Calculated properties

We ran r2SCAN on HSE06 geometries on N on O's site next to N on O's site in α-Al2O3 in R-3c (charge +2, spin 1, about C1 symmetry, nucleus: Al with 5 O at 1.79 to 1.98 Å and 1 N at 2.25 Å, 2.25 Å from the atom with the most spin) and found that its quadrupole coupling eQVzz/h of ²⁷Al is 4.16 MHz and its net spin on the atom (in its Voronoi cell) is 0.026 electrons.